At the PET-MAD-S 1.6 (machine-learned potential) level, AgMg2Ga [#160] shows a Voigt–Reuss–Hill shear modulus of 22.50 GPa, a Hill-averaged Young's modulus of 59.42 GPa, a C11 of 77.17 GPa, a C12 of 46.75 GPa, a C13 of 33.40 GPa and a C33 of 118.8 GPa. At the BEEF-vdW level, chalcopyrite ZnSiN2 ((001) plane strained biaxially by +2.4%, remaining dimensions unchanged) shows a calculated minimum direct band gap of 2.998 eV. At the SevenNet-0+D3(BJ) (machine-learned potential) level, OsRuFe2P8 [#12] (-1% strain applied along the [001] axis) shows a lowest Γ-point phonon frequency excluding acoustic modes (imaginary reported as negative) of -147.0 cm⁻¹. At the ωB97X level, TiSnS4 [#17] shows a calculated minimum direct band gap of 7.332 eV. When unstrained BeTe (F-43m) is measured, the smallest direct gap is 4.1 eV (298 K). At the HSE12s level, BeTe [#216] ((110) plane strained biaxially by +2.4%, remaining dimensions unchanged) shows a calculated minimum direct band gap of 4.119 eV. At the optB88-vdW level, VOBr [Pmmn] shows a magnetization M of 0.67 Bohr magnetons per atom. At the r2SCAN+D3(BJ)-ATM level, K2NaBi [#194] shows a direction-averaged hole mass m_h (harmonic mean) of 0.622 m_e. According to PBEsol, CsAsS2 [#8] has a density ρ of 4.526 g/cm^3, an avg. NN distance r_NN of 2.785 angstrom, a cell length a of 6.635 angstrom, a length of lattice vector b of 3.832 angstrom, a c-axis length of 8.154 angstrom and a lattice parameter β (conventional cell) of 105.7 deg.